Calculated properties

PtS₂Cl₆ (No. 2) by rev-vdW-DF2 (remark: doubtful) -> hole effective mass m_h* harmonically averaged over directions 1.343 m_0
Nb₃Rh (No. 63) by DFT (PBEsol) -> DOS near E_F (about ±0.2 eV) 0.712 states/eV per atom, G_Hill 76.11 GPa, E_Hill 204.1 GPa, Voigt-Reuss-Hill Poisson ratio ν_VRH 0.341, polycrystalline P-wave velocity 5.708 km s⁻¹, transverse acoustic velocity v_T in polycrystalline form 2.805 km s⁻¹
scheelite-type gadolinium arsenate by MACE-MPA-0+D3(BJ) (machine-learned potential) -> volume per atom 12.2 Å^3/atom
In₂Au₄SbP (No. 139) by SCAN+rVV10 -> calculated electronic band gap 0.00 eV